Computed values

Compound, Space group, Case, Method, Result
monoclinic Mn₅CrO₈, #12, -, r2SCAN+U, rms displacement along one axis at 298 K (Mn) 0.072 Å; rms displacement along one axis at 298 K (Cr) 0.064 Å; rms displacement along one axis at 298 K (O) 0.077 Å
trigonal PbBAsO₅, #144, negative charge carriers (e⁻), r2SCAN + SOC, highest power factor over relaxation time (300 K) 11 ×10¹⁰ W/(m K² s); highest power factor over relaxation time (600 K) 20 ×10¹⁰ W/(m K² s); highest power factor over relaxation time (900 K) 25 ×10¹⁰ W/(m K² s)